Calculated properties

Formula, Symmetry, System, Functional, Result, experiment
AlGa3In2N6, P3m1, -, PET-OMAD-S (machine-learned potential), V/N 12.6 Å^3/atom, -
CaLi2, Fd-3m, -, GGA-PBEsol, average DOS within approximately ±0.2 eV of the Fermi level 0.822 states/eV per atom, -
In4PAsSb2, Ama2, -, LDA, V/N 29.7 Å^3/atom, -
ordered ZnSn0.5Si0.5O3, R3, under biaxial strain of +2% in the (0001) plane, rigid-ion Morse (force field), V/N 10.4 Å^3/atom, -
B2 NiAl, Pm-3m, on the lattice of NiGa, GGA-PBE, average DOS within approximately ±0.2 eV of the Fermi level 0.439 states/eV per atom; mean carrier speed at the Fermi energy 6.787 10⁵ m/s; max. atomic spin moment ms 0.000 Bohr magnetons, -
cubic Y2O3, Ia-3, -, GGA-PBEsol, unit cell dimension a 10.54 Å; density ρ 5.121 g cm⁻³; mean NN distance 2.240 Å, "a = 10.607 Å (bixbyite), density 5.01 g/cm³ (cubic, Mn2O3 type, X-ray cell dimensions)"
ordered W0.5Mo0.5N, Cc, -, r²SCAN, V/N 10.2 Å^3/atom, -
InTiO3, R3c, -, MS2, average DOS within approximately ±0.2 eV of the Fermi level 0.551 states/eV per atom, -